Calculated properties

Compound  Symmetry  Case  Theory  Remark  Result
magnesium dititanate  C2/c  Sc_Ti defect, 1-in-12 replacement  DFT (r2SCAN)  -  substitution energy E_sub 1.70 eV
Ga₁₀NiCe₂  I4/mmm  neutral V_Ga defect (site 1 of 4), 26 atoms per supercell  DFT (PBEsol)  doubtful  degree of spin polarisation around EF 45.47 %; total magnetization of the cell 2.439 μ_B
Au₅Hf  Cmmm  (100) surface, 13.0 Å slab  DFT (PBEsol)  doubtful  DOS near EF (about ±0.2 eV) 0.477 states/eV per atom
Ti₃Hf₂Ge₄  P2₁/c  (010) surface, 3.4 Å slab  DFT (r2SCAN)  -  vacuum work function 3.49 eV
NiPd₄Fe₄  I4/mmm  -  DFT (PBEsol)  -  DOS near EF (about ±0.2 eV) 0.972 states/eV per atom; degree of spin polarisation around EF -68.68 %; arithmetic mean of the Voigt and Reuss shear moduli 52.76 GPa; aggregate Young's modulus Y (VRH) 145.3 GPa; C11 267.7 GPa; C12 143.2 GPa
Cr₃Mo₂C₂  C2/m  -  OFR2  -  V/N 10.4 Å³ per atom
Nb₁₀Ta₅ScC₈  P3m1  intermediate pair  r2SCAN+SOC  doubtful: it includes the strain energy of another functional's geometry  defect–defect interaction energy (negative if attractive) 0.045 eV
TiPdGe  P-6m2  -  rMS-RPBEl  -  DOS near EF (about ±0.2 eV) 0.477 states/eV per atom; mean Fermi speed 3.897 10⁵ m/s
NiPt₂Cs₂Se₄  Fmmm  -  HLE16  doubtful  ε∞ (isotropic average) 5.834; zero-frequency electronic refractive index (directional average) 2.416
Li2TlAsS4  I-42m  (100) surface, 16.5 Å film  HSE12+SOC  -  conduction band minimum below the vacuum level 3.90 eV
Ga₂Au₃Y  C2/m  -  r2SCAN+SOC  doubtful: it includes the strain energy of another functional's geometry  ΔHf -0.60 eV atom⁻¹
A15 CoV₃  -  Bi_V defect, 1-in-24 replacement  r2SCAN+rVV10  doubtful: the average over energy may be far from the value at the Fermi level itself, and can even change the other way  DOS near EF (about ±0.4 eV) 0.944 states/eV per atom